First-principles data

Compound  System  Theory  Remark  Result
porous organosilicate glass (SiCOH) with two methyl groups to three Si (modelled as Si27C18O45H54)  one Cl2 molecule, at one cell's lowest site, centred 2.5 Å from the nearest atom of the undisturbed glass, closest contact Cl to H 2.86 Å, at rest  r2SCAN+rVV10  the glass is a bond-switching model; for the intact gas, which may also react with the glass  harmonic wavenumber of the guest with the glass held still (highest mode) 540 cm-1; harmonic wavenumber of the guest with the glass held still (2nd highest mode) 80 cm-1; harmonic wavenumber of the guest with the glass held still (3rd highest mode) 80 cm-1; harmonic wavenumber of the guest with the glass held still (4th highest mode) 60 cm-1; harmonic wavenumber of the guest with the glass held still (5th highest mode) 40 cm-1; harmonic wavenumber of the guest with the glass held still (6th highest mode) 20 cm-1
low-density a-SiO2  one CH4 molecule, at one cell's bottleneck, in a ring of 10 Si and 10 O atoms, centred 2.07 Å from the nearest atom of the undisturbed glass, closest contact H to O 2.31 Å, at the transition state  r2SCAN+rVV10  the glass is a bond-switching model  harmonic wavenumber of the guest with the glass held still (highest mode) 3230 cm-1; harmonic wavenumber of the guest with the glass held still (2nd highest mode) 3170 cm-1; harmonic wavenumber of the guest with the glass held still (3rd highest mode) 3150 cm-1; harmonic wavenumber of the guest with the glass held still (4th highest mode) 3040 cm-1; harmonic wavenumber of the guest with the glass held still (5th highest mode) 1570 cm-1; harmonic wavenumber of the guest with the glass held still (6th highest mode) 1550 cm-1
organosilicate glass (SiCOH) with one methyl group to three Si (modelled as Si30C10O55H30)  one triplet O2 molecule, at one cell's bottleneck, in a ring of 8 Si and 8 O atoms, centred 1.38 Å from the nearest atom of the undisturbed glass, closest contact O to H 2.36 Å, at the transition state  r2SCAN+rVV10  the glass is a bond-switching model; the search can miss sites where the gas takes an electron or reacts  harmonic wavenumber of the guest with the glass held still (highest mode) 1630 cm-1; harmonic wavenumber of the guest with the glass held still (2nd highest mode) 230 cm-1; harmonic wavenumber of the guest with the glass held still (3rd highest mode) 220 cm-1; harmonic wavenumber of the guest with the glass held still (4th highest mode) 140 cm-1; harmonic wavenumber of the guest with the glass held still (5th highest mode) 100 cm-1
organosilicate glass (SiCOH) with one methyl group to each Si (modelled as Si22C22O33H66)  one Ne atom, at one cell's bottleneck, centred 1.28 Å from the nearest atom of the undisturbed glass, closest contact Ne to H 2.22 Å, at the transition state  r2SCAN+rVV10  the glass is a bond-switching model  harmonic wavenumber of the guest with the glass held still (highest mode) 160 cm-1; harmonic wavenumber of the guest with the glass held still (2nd highest mode) 110 cm-1
SiO2 glass with six Si atoms per OH group (represented by Si36O75H6)  one He atom, at one cell's lowest site, centred 2.94 Å from the nearest atom of the undisturbed glass, closest contact He to O 2.96 Å, at rest  r2SCAN+rVV10  the glass is a bond-switching model  harmonic wavenumber of the guest with the glass held still (highest mode) 130 cm-1; harmonic wavenumber of the guest with the glass held still (2nd highest mode) 80 cm-1
a-BN (sp²)  one NH3 molecule, at one cell's bottleneck, in a ring of 7 B and 7 N atoms, centred 1.29 Å from the nearest atom of the undisturbed glass, closest contact N to B 1.45 Å, at the transition state  r2SCAN+rVV10  the glass is a bond-switching model; bonds of the glass change; for the intact gas, which may also react with the glass; a lower path may be missing  harmonic wavenumber of the guest with the glass held still (highest mode) 3490 cm-1; harmonic wavenumber of the guest with the glass held still (2nd highest mode) 3330 cm-1; harmonic wavenumber of the guest with the glass held still (3rd highest mode) 2980 cm-1; harmonic wavenumber of the guest with the glass held still (4th highest mode) 1600 cm-1; harmonic wavenumber of the guest with the glass held still (5th highest mode) 1500 cm-1; harmonic wavenumber of the guest with the glass held still (6th highest mode) 1410 cm-1
amorphous SiOCN with 11% H (modelled as Si40O40N18C10H14)  one CO2 molecule, at one cell's lowest site, centred 2.85 Å from the nearest atom of the undisturbed glass, closest contact O to H 2.18 Å, at rest  r2SCAN+rVV10  the glass is a bond-switching model; for the intact gas, which may also react with the glass  harmonic wavenumber of the guest with the glass held still (7th highest mode) 90 cm-1; harmonic wavenumber of the guest with the glass held still (8th highest mode) 80 cm-1; harmonic wavenumber of the guest with the glass held still (9th highest mode) 50 cm-1
Si2N2O in the amorphous state  one Ar atom, at one cell's bottleneck, in a ring of 5 Si, 4 N and 1 O atoms, centred 1.82 Å from the nearest atom of the undisturbed glass, closest contact Ar to O 2.37 Å, at the transition state  r2SCAN+rVV10  a learned potential made the glass  harmonic wavenumber of the guest with the glass held still (highest mode) 400 cm-1; harmonic wavenumber of the guest with the glass held still (2nd highest mode) 290 cm-1